DFT results

Calculations on Au on Ta's site in amorphous Ta4N (mean over sites) with PBEsol on r²SCAN geometries (remark: not checked against measurements; a learned potential made the glass; sites were chosen for an easy hop of the host's atom) yield a migration energy for exchange with a neighbouring Ta vacancy of 0.90 eV.